{"compound": "LiBrO₄·H₂O", "space_group": "C2/c", "system": "(101)-oriented surface, a half-occupied layer of O termination above a half-occupied layer of O and H, from the bulk band edges", "method": "HSE", "electron affinity [eV]": 3.9}
{"compound": "Ge1 Pt1 Se1", "space_group": "Pca2₁", "system": "(010)-oriented surface, Se termination above Pt, from the bulk band edges", "method": "HSE", "electron affinity [eV]": 5.0}
{"compound": "Zn4Se3S", "space_group": "P-43m", "system": "(110) surface, ending in Zn2SeS over Zn2Se2, from the bulk band edges", "method": "HSE", "electron affinity [eV]": 3.8}
{"compound": "K2 Te3", "space_group": "Pnma", "system": "(100)-oriented surface, Te termination above K₂Te, from the bulk band edges", "method": "HSE", "electron affinity [eV]": 3.9}
{"compound": "Co3 Rb2 S4", "space_group": "Ibam", "system": "(101)-oriented surface, S termination above S, from the bulk band edges", "method": "r²SCAN", "electron affinity [eV]": 3.6}
{"compound": "Bi4 S9 Sb2", "space_group": "C2/c", "system": "(112̄)-oriented surface, 3 S termination above 3 S and Bi₄Sb₂, from the bulk band edges", "method": "HSE", "electron affinity [eV]": 3.7}
{"compound": "Mo1 Se8 W3", "space_group": "P6̄m2", "system": "(0001)-oriented surface, Se termination above Mo, from the bulk band edges", "method": "HSE", "electron affinity [eV]": 3.8}
{"compound": "Cd1 Te2 Zn1", "space_group": "I4̄2d", "system": "(110)-oriented surface, Te termination above CdZn, from the bulk band edges", "method": "HSE", "electron affinity [eV]": 3.8}
{"compound": "Ge1 Ir1 Mn1 Ti1", "space_group": "F4̄3m", "system": "(111)-oriented surface, Ti termination above Ir, from the bulk band edges", "method": "HSE", "electron affinity [eV]": 2.2}
{"compound": "O6 Sn2 Ti1", "space_group": "P4₂/mnm", "system": "(101)-oriented surface, a half-occupied layer of Ti termination above O, from the bulk band edges", "method": "r²SCAN", "electron affinity [eV]": 5.3}
{"compound": "Ba4 O15 Sn5 Sr1", "space_group": "P4/mmm", "system": "(001)-oriented surface, SnO₂ termination above BaO, SnO₂, BaO, SnO₂ and SrO, from the bulk band edges", "method": "HSE", "electron affinity [eV]": 3.9}
{"compound": "Ag1 Al1 S4 Zn2", "space_group": "I4̄2m", "system": "(110)-oriented surface, AgAlS₂ termination above S, from the bulk band edges", "method": "HSE", "electron affinity [eV]": 3.5}
{"compound": "ZnCr2SnO6", "space_group": "R3", "system": "(11-20) surface, ending in O over O, O and ZnCr2Sn, from the bulk band edges", "method": "HSE", "electron affinity [eV]": 3.7}
{"compound": "Cd4 Mg1 O5", "space_group": "I4̄", "system": "(210)-oriented surface, O termination above MgCd₄O₃, from the bulk band edges", "method": "r²SCAN", "electron affinity [eV]": 5.3}
{"compound": "Al4 O7 Sr1", "space_group": "Pmn2₁", "system": "(100)-oriented surface, a half-occupied layer of SrO termination above Al, from the bulk band edges", "method": "HSE", "electron affinity [eV]": 1.6}
{"compound": "C6H4Cl2CuN2S", "space_group": "P21/m", "system": "(100) surface, ending in 2 Cl over C4N2H2S, from the bulk band edges", "method": "r2SCAN+rVV10", "electron affinity [eV]": 6.0}
{"compound": "gamma-B", "system": "(011)-oriented surface, B termination above B, B and B, from the bulk band edges", "method": "r²SCAN", "electron affinity [eV]": 3.5}
{"compound": "Ag1 Ga1 S1 Te1", "space_group": "I2₁2₁2₁", "system": "(011)-oriented surface, S termination above Ga, from the bulk band edges", "method": "HSE", "electron affinity [eV]": 4.4}
{"compound": "C₁₄H₁₆N₂O₈Zn", "space_group": "P1̄", "system": "(110)-oriented surface, H termination above 2 H, H (out of 3 H) and C, from the bulk band edges", "method": "HSE", "electron affinity [eV]": 2.9}
{"compound": "C₇H₃AgN₂O₆", "space_group": "P2₁/c", "system": "(011)-oriented surface, O (out of CO₂) termination above O (out of C₃O₂), N, O, CH, H, CON, C, H, C₃O (out of C₃O₂), CO (out of CO₂) and CNH, from the bulk band edges", "method": "HSE", "electron affinity [eV]": 5.3}
{"compound": "MnGeO4", "space_group": "Cmmm", "system": "(010) surface, ending in O over MnGeO2, from the bulk band edges", "method": "r2SCAN+U", "electron affinity [eV]": 7.0}
{"compound": "Bi1 F1 Se2 Sr1", "space_group": "P4/nmm", "system": "(112)-oriented surface, Se (out of SrSe) termination above Bi, a half-occupied layer of F, Se, Sr (out of SrSe) and SrSe, from the bulk band edges", "method": "HSE", "electron affinity [eV]": 4.3}
{"compound": "Be3 O4 Zn1", "space_group": "I4̄2m", "system": "(103)-oriented surface, a half-occupied layer of O termination above Be, from the bulk band edges", "method": "HSE", "electron affinity [eV]": 1.7}
{"compound": "Ba4 Nb2 O9", "space_group": "P6₃/m", "system": "(0001)-oriented surface, a half-occupied layer of Ba termination above 3 O, from the bulk band edges", "method": "HSE", "electron affinity [eV]": -1.0}